First-principles data

r2SCAN predicts that Ti substituting for Al (Ti_Al) in Al8SbAs7 [#216] (ordered alloy, 16e Wyckoff site, 4-fold As coordination, average bond length 2.48 Å) has a net atomic charge of Ti from Bader analysis, defect charge state +1 of 1.58 e, a net atomic charge of Ti from Bader analysis, defect charge state 0 of 1.48 e and a net atomic charge of Ti from Bader analysis, defect charge state -1 of 1.29 e.